tetragonal cadmium diphosphide by HSE06+D3 -> E_form -0.1 eV atom⁻¹
trigonal BiTeI (bismuth telluroiodide) (P3m1, trigonal) by r2SCAN+D3 -> εs 26